tetragonal Nb4RhTa5 [P4/mmm, tetragonal]
functional: DFT (r2SCAN)
states at Fermi level with spin-orbit coupling: 1.12 per eV per atom
cohesive energy with spin-orbit coupling: 6.94 eV/atom

orthorhombic Cr3W [Cmcm, orthorhombic]
functional: hybrid DFT (HSE06)
calculated band gap: 0.0 eV